1. RhZr2P (Amm2): PET-OMat-S (machine-learned potential) cell volume per atom 17.9 A^3/atom
2. GaNi5As (P4/mmm): SevenNet-l3i5 (machine-learned potential) VRH shear modulus G 48.64 GPa, Hill Young's modulus E_H 133.0 GPa, C11 223.9 GPa, C12 125.4 GPa, C13 152.3 GPa, C33 189.5 GPa
3. SnCs2Cl5Br (I4mm): PET-OMat-S+D3(BJ) (machine-learned potential) bulk modulus B_0 11 GPa
4. GaBAs2 (R3m), (10-10) biaxial strain, ε = +0.5%: mBEEF computed minimum direct band gap 0.781 eV